AM05 run on MgCd2Zn5O8 [#6], neutral Cd vacancy (V_Cd) (site 1 of 2), periodic cell with 32 atoms finished: computed widest gap near the Fermi level = 0.666 eV, computed gap between filled and empty levels = 0.000 eV
r2SCAN run on HfTaC2 [#166], W substituting for Ta (W_Ta), 1/7 substitution finished: density of states within about 0.4 eV of the Fermi level = 0.268 states/eV per atom
r2SCAN run on BaSr2Pd2 [Cmc21], (100) surface, 4.5 Å film finished: mean distance to the nearest neighbour = 3.084 Å, distance between the film's outermost nuclei = 3.735 Å, shortest distance between two atoms = 3.022 Å
HSE06 run on Ga3BNAs3 [#8], (010)-oriented surface, 3.7 Å thick film finished: computed band gap = 2.55 eV
HSE06 run on BaSr2CrF8 [P-1], (110) surface, 3.5 Å film finished: largest spin moment on one atom = 3.279 μB
PBEsol run on MgSc4AgZn2 [#166] finished: density of states within about 0.2 eV of the Fermi level = 0.885 states/eV per atom, shear modulus (Hill average) = 36.82 GPa, Young's modulus (Hill average) = 94.89 GPa, elastic constant C11 = 137.9 GPa, elastic constant C12 = 50.26 GPa, elastic constant C13 = 36.52 GPa
r2SCAN run on VCo2Ga3 [#123], (110)-oriented surface, 7.9 Å thick film finished: computed band gap = 0.00 eV
HSE06 run on Rb2KAs [#194], (11-20)-oriented surface, 14.6 Å thick film finished: mean distance to the nearest neighbour = 3.435 Å, distance between the film's outermost nuclei = 12.22 Å, shortest distance between two atoms = 3.204 Å
BEEF-vdW run on NaGeP [P3m1], neutral Ge-on-P antisite, 72-atom cell, from the pure elements (remark: doubtful: it includes the strain energy of another functional's geometry) finished: defect formation energy = 1.31 eV
r2SCAN run on HfTaSi, (100) film, about 11 Å thick (on the ordered crystal's own axes), with Mo for the outermost Ta finished: work function = 4.20 eV
LDA run on Mg2GaSbN4 [Pmn21], Au substituting for Mg, 1 in 8 finished: net spin moment of the cell = 0.997 μB, largest spin moment on one atom = 0.295 μB
HSE06 run on YGaN2 [P3m1], (11-20) surface, 7.0 Å film finished: ionization energy = 4.22 eV
r2SCAN+D3(BJ) run on LiScI4 [#12], 2D sheet, layer count 1 finished: cleavage energy = 0.20 J/m2
LDA (VWN) run on RuRh2Pd [#123], (110)-oriented surface, 7.6 Å thick film finished: computed band gap = 0.00 eV
LDA run on WRuNi2 [#123] finished: density of states within about 0.4 eV of the Fermi level = 0.761 states/eV per atom
PBEsol run on Ba2AuP, (110)-cut slab, ~8 Å thick, indexed on the ordered crystal's axes (remark: doubtful) finished: height between the outermost atoms = 5.444 Å
EV93 run on CoPd5As [#123], neutral Pd vacancy (V_Pd) (12-fold site), periodic cell with 28 atoms finished: density of states within about 0.4 eV of the Fermi level = 0.655 states/eV per atom, spin polarisation near the Fermi level = -8.61 %, net spin moment of the cell = 0.279 μB, largest spin moment on one atom = 2.286 μB
LDA run on ZrSSe [Pmn21], sheet, 1 layer finished: hole mass (harmonic mean over directions) = 0.178 m_e
PBEsol run on SrMnSb2 [#129], (100)-oriented surface, 4.4 Å thick film (remark: not the ground state) finished: work function = 3.95 eV
PBEsol run on Sc4SbTe3S [#8] finished: volume = 24.8 Å³/atom
r2SCAN run on Sc4GaGeC2 [#187], (11-20)-oriented surface, 6.5 Å thick film finished: surface energy = 1.39 J/m2
r2SCAN run on cristobalite-type germanium dioxide [#92], Na substituting for Ge (Na_Ge), 1/8 substitution finished: mean distance from the doped site to its 4 nearest neighbours = 2.357 Å, change in volume per atom = -1.008 %
PET-MAD-S 1.6 (machine-learned potential) run on AuCuSn2 [#1], Ga substituting for Sn (Ga_Sn) (site 3 of 6), 1/12 substitution (remark: doubtful) finished: substitution energy = -0.04 eV
r2SCAN+rVV10 run on BaSc4Al5 [#123] finished: density of states within about 0.2 eV of the Fermi level = 0.500 states/eV per atom
r2SCAN+D3(BJ)-ATM run on stannite Cu2ZnSiTe4 [#121], Ru substituting for Zn (Ru_Zn), 1/5 substitution (remark: doubtful) finished: substitution energy = 2.12 eV
r2SCAN+D3(BJ) run on ordered WS1.5Te0.5 [#12], 2D sheet, layer count 1 finished: mean distance to the nearest neighbour = 2.454 Å, height between the outermost atoms = 3.496 Å, lattice constant a = 3.260 Å, lattice constant b = 5.608 Å
PBEsol run on Sr4Ag [R-3m], Pd substituting for Ag, 1 in 7 finished: substitution energy = -1.03 eV
MVS run on Sc2Pd2Ge3 [#63], (110)-oriented surface, 7.8 Å thick film finished: density of states within about 0.2 eV of the Fermi level = 0.553 states/eV per atom
LDA run on Nb4MnFe3 [#229] finished: net moment = 0.34 μB/atom
PBEsol run on silicon carbide (SiC) [#156], Ir substituting for Si (Ir_Si) (site 5 of 5), 1/20 substitution finished: substitution energy = 4.46 eV
r2SCAN+rVV10 run on La8IrPt5 [I-4] finished: density of states within about 0.4 eV of the Fermi level = 0.847 states/eV per atom
r2SCAN run on HfFeCo4 [F-43m] finished: density of states within about 0.4 eV of the Fermi level = 0.915 states/eV per atom, spin polarisation near the Fermi level = -56.56 %, largest spin moment on one atom = 3.089 μB